DFT results

## Fe2Cr3 (space group C2/m, No. 12)
LDA results
ΔHf: 0.05 eV/atom

## Ge3Sn3N8 (space group R-3m)
PBE results
ΔHf: 0.22 eV/atom

## AlCo8Ta3 (space group C2/m, No. 12)
PBEsol results
ΔHf: -0.31 eV/atom

## Mn2CdS4 (space group Fd-3m, No. 227)
PBE results
remark: not the ground state
ΔHf: -0.54 eV/atom